{"compound": "SrSnS₃", "space_group": "No. 62", "method": "G₀W₀@r2SCAN", "smallest direct energy gap from single-shot GW with r²SCAN orbitals and eigenvalues [eV]": 2.12, "difference between the direct and fundamental band gaps (G0W0 from r2SCAN) [eV]": 0.30}